DFT results

Q: What does r2SCAN meta-GGA give for the (211) surface of Y4Ge3 [I-43d] (remark: on the first side of (211), with the saddle 0.03 eV below the gas)?
A: The activation barrier E_a for dissociative adsorption of H₂(g) calculated with the r2SCAN functional is 0 eV.

Task: estimate the r2SCAN meta-GGA result for the Sr₂Bi₂Se₅(0001) surface [P3̄m1] (remark: on (0001), next to Bi and Se).
Answer: activation barrier E_a for dissociative adsorption of H₂(g) calculated with the r2SCAN functional 1.486 eV, r2SCAN dissociative adsorption energy of H₂ (adjacent fragments) 1.49 eV and r2SCAN transition-state energy for H₂ dissociation 1.49 eV

Task: estimate the the study of a molecule's splitting in DFT (r2SCAN, on a path from the gas that only a learned potential relaxed) result for the EuH(111) surface [Fm3̄m] (remark: on (111)).
Answer: activation barrier E_a for dissociative adsorption of H₂(g) calculated with the r2SCAN functional 0 eV